Formula & Symmetry & Case & Theory & Result \\
\hline
LaSc2InN4 & P4/mmm & on the lattice of YSc2InN4 & LDA (VWN) & calculated band gap 0.00 eV \\
VTiCN & R3m & at 5 GPa & GGA-PBEsol & volume 8.9 Å³ per atom \\
ScB$_{3}$N$_{4}$ & #6 & - & r²SCAN & volume 8.2 Å³ per atom \\
Ag$_{2}$SrBaPAs & #44 & - & r²SCAN & volume 25.6 Å³ per atom \\